formula & space group & case & experiment & method & remark & calculated band gap [eV] \\
\hline
AlFe₂Mn & Fm-3m, no. 225 & - & - & DFT (r2SCAN) & not the ground state & 0.00 \\
alpha-SnS & - & +1% biaxial strain in the (100) plane & unstrained SnS (orthorhombic, Pnma): band gap = 1.08 eV & HSEsol & - & 1.48 \\